Calculations on CsTi5O8 (Pm) with r2SCAN yield a bulk modulus of 108 GPa. With r²SCAN+rVV10, we obtain for NaHf₄AlSb₂N₂ (P6₃/mmc) a bulk modulus of 107 GPa. Calculations on NdAgCl4 (P-1) with r²SCAN+rVV10 yield a bulk modulus of 28 GPa. With r²SCAN+rVV10, we obtain for NaGaGeSe₄ (I-4) a bulk modulus of 26 GPa. Calculations on Ir5Sn7 (I4mm) with r2SCAN yield a bulk modulus of 156 GPa. With r2SCAN, we obtain for YSc2Ge6SbTe12 (C2/m) a bulk modulus of 33 GPa. With r²SCAN+rVV10, we obtain for CdAu₂O₄ (I4₁/a) a bulk modulus of 133 GPa. With r²SCAN+rVV10, we obtain for GaAlAs₂ (Pna2₁) a bulk modulus of 76 GPa. Calculations on Ni₂GeTe (P3m1) with r2SCAN yield a bulk modulus of 46 GPa. Calculations on Sr3WO6 (R-3) with r2SCAN yield a bulk modulus of 103 GPa. Calculations on Bi₄Au₂O₉ (P-42₁c) with r2SCAN yield a bulk modulus of 64 GPa. With r²SCAN+rVV10, we obtain for LiAlSiTeSe₃ (P1) a bulk modulus of 31 GPa. Calculations on Sc5SnB8Sb (P3m1) with r²SCAN+rVV10 yield a bulk modulus of 133 GPa. Calculations on Hf₁₃Mo₃N₁₆ (Pm-3m) with r2SCAN yield a bulk modulus of 281 GPa. Calculations on CaGaAlO₄ (Imma) with r2SCAN yield a bulk modulus of 171 GPa. Calculations on NiSiO₃ (R-3) with r2SCAN yield a bulk modulus of 243 GPa.